Task: estimate the r2SCAN+U result for monoclinic Ba$_{2}$Sr$_{6}$Cu$_{3}$Co$_{5}$O$_{24}$ (P2).
Answer: partial DOS of Ba 5d states at E$_{F}$ per eV and Ba atom 0.021, partial DOS of Sr 4d states at E$_{F}$ per eV and Sr atom 0.021, partial DOS of Cu 3d states at E$_{F}$ per eV and Cu atom 0.46, partial DOS of Co 3d states at E$_{F}$ per eV and Co atom 0.20 and partial DOS of O 2p states at E$_{F}$ per eV and O atom 0.54

Q: What does r2SCAN shifted to the HSE06 gap give for Cs2Ca3(SO4)4 (P21/c)?
A: The refractive index at 589 nm in a direction 25° from the a axis is 1.57, the refractive index along the b axis at 589 nm is 1.58 and the 589 nm refractive index for polarization 54° off the c-axis is 1.59.

Q: What does HSE06 hybrid DFT give for CuCd2NpO6 (C2/m)?
A: The calculated band gap is 2.9 eV.

Q: What does r2SCAN meta-GGA give for Sn-119 Mossbauer data on orthorhombic La$_{2}$PtCuSn$_{4}$ (Amm2)?
A: The average isomer shift relative to CaSnO$_{3}$ or SnO$_{2}$ is 1.80 mm/s.